Crystal, Symmetry, System, Theory, Remark, Defect formation energy with EF halfway between the VBM and CBM [eV]
two-layer pseudowollastonite (CaSiO3), C2/c, "Ca vacancy, site 4c at 0.25 0.25 0, in the growth that favours it most", r2SCAN with HSE06 band edges, further charges may be stable, 1.65
ordered Cd₀.₅Zn₀.₅Te, Cm, "Te-site N, site 2a at 0.81 0 0.8, in the growth that favours it most", r2SCAN+rVV10 with HSE06 band edges, -, 2.09
Ca3Al2As4, C2/c, "O on As's site, site 8f at 0.15 0.09 0.94, in the growth that favours it most", r2SCAN with HSE06 band edges, further charges may be stable, 1.63
aragonite CaCO₃, -, "Cu interstitial, in the growth that favours it most", r2SCAN with HSE06 band edges, further charges may be stable, 2.75